First-principles data

According to SevenNet-l3i5 (machine-learned potential), InAl3Sb4 (Pmm2) has a volume of 32 Å³ per atom.